Calculated properties

Crystal & Symmetry & System & Functional & Remark & Result & measured \\
\hline
RuIr₂NiAl₄ & P4mm, No. 99 & - & HISS & - & DOS within ~0.4 eV of EF 0.148 states/eV per atom & - \\
YMn₂Si₂ & I4/mmm, No. 139 & - & DFT-PBEsol & - & DOS within ~0.4 eV of EF 0.615 states/eV per atom; degree of spin polarisation around EF -6.31 %; highest spin magnetic moment among all atomic sites 1.761 Bohr magnetons & ordered moment = 2.4 μB (for Mn) \\
Au₂Cu & I4/mmm, No. 139 & nickel replacing gold (Ni_Au), on 1 of 18 sublattice sites & DFT-PBEsol & doubtful: the cells may differ in a second way, such as a distortion that only some of them made, so their differences needn't come from the stated change & DOS within ~0.4 eV of EF 0.303 states/eV per atom & - \\
Nb₂PtPd₉ & P4/mmm, No. 123 & neutral vacant niobium site (Va_Nb), 24 atoms/cell & DFT-r2SCAN & doubtful & DOS within ~0.4 eV of EF 0.748 states/eV per atom & - \\